Simulation summary

zinc-blende GaP (space group F-43m), Tc on Ga's site, charge -1, spin 1/2, about C3v symmetry, nucleus: P with 1 Tc at 2.29 Å and 3 Ga at 2.34 to 2.37 Å, 2.29 Å from the atom with the most spin, mean of 3 alike
functional: PBEsol on HSE06 geometries
remark: the isotropic part lacks core polarization; in a test radical the isotropic part was over 25% off the all-electron value
A_iso(³¹P): -19.9 MHz
b(³¹P) (A∥ = a + 2b): -0.60 MHz